First-principles data

crystal, space group, case, theory, formation energy per atom [eV/atom], measured
MnPS3, C2/m, -, r2SCAN+rVV10, -0.67, -
rhombohedral YScIr₃Al, "R3m, No. 160", -, r²SCAN, -0.98, -
orthorhombic HfZrP, "Pnma, No. 62", -, r²SCAN, -1.14, -
tetragonal NaZn₂GaTe₄, "I-42m, No. 121", -, HSE06, -0.62, -
RhAs, Pnma, -, r2SCAN+rVV10, -0.54, -
tetragonal HoFe₂Ge₂, "I4/mmm, No. 139", -, r²SCAN, -0.48, -
triclinic Al₃₁C₁₆SbSe₈S₈, "P1, No. 1", -, r2SCANh, -0.60, -
Ca3In2Br8, C2/m, -, r2SCAN+rVV10, -1.78, -
hexagonal Ti₅ZnGa₃, "P6₃/mcm, No. 193", -, r²SCAN, -0.46, -
Mo7TeF48, Im-3m, -, HSE06+D3, -2.40, -
orthorhombic KNaBi₂Ti₄O₁₂, "Amm2, No. 38", -, r²SCAN, -2.68, -
In32RhS31, P1, -, r²SCAN, -0.66, -
tetragonal Y₄Se₇, "P-42m, No. 111", -, optB86b-vdW, -1.78, -
hexagonal AuZn₃, "P6₃/mmc, No. 194", -, r²SCAN, -0.16, AuZn3 (Pm-3n): formation enthalpy = -93.8 kJ/mol (298 K)
trigonal Nb₂₀Si₁₂C, "P-31m, No. 162", NSP calculation, r²SCAN, -0.70, -
Tl6TeO6, R-3, -, r²SCAN, -0.92, -
monoclinic Sc₃Bi₂Te, "C2/m, No. 12", -, r2SCAN+rVV10, -1.02, -
monoclinic SrMg₂(PO₄)₂, "P2₁/c, No. 14", -, HSE06, -2.84, -
orthorhombic Hf₂Rh₅In, "Pbam, No. 55", -, r²SCAN, -0.86, -
triclinic Pm₁₅BiSe₈O₄₈, "P1, No. 1", -, r²SCAN, -2.41, -
tetragonal UNiSb₂, "P4/nmm, No. 129", -, r²SCAN, -0.54, -
scheelite-type europium(II) molybdate, -, -, r2SCAN+U+rVV10, -2.68, -
monoclinic Ba₇B₄S₁₃, "C2/c, No. 15", -, r2SCAN+rVV10, -1.76, -
wurtzite magnesium telluride, -, -, r²SCAN, -1.06, "formation enthalpy = -209.3 kJ/mol (wurtzite, 298 K)"